Crystal; Symmetry; Case; Method; Result
RbBC4N4; I41/a; neutral Rb vacancy, 40-atom cell; DFT (PBEsol); "calculated widest gap near the Fermi level 5.939 eV; calculated gap between filled and empty levels 0.000 eV"
Sn2AlLa9; P4/mmm, no. 123; substitutional Sb impurity at the Sn site, 1 in 4; HSE06 hybrid DFT; substitution energy -0.6 eV